rhombohedral ordered Sr0.5Ca0.5Br1.5Cl0.5 (R3m, rhombohedral) by SCAN (remark: doubtful: it includes the strain energy of another functional's geometry) -> alloy formation enthalpy from the R-3m parent compounds SrCaCl4 and SrCaBr4 13.02 meV per atom
rhombohedral ordered Sr0.5Ca0.5Br0.5Cl1.5 (R3m, rhombohedral) by DFT-PBE (remark: doubtful: the cell and its end members may not have kept one structure) -> alloy formation enthalpy from the R-3m parent compounds SrCaCl4 and SrCaBr4 12.77 meV per atom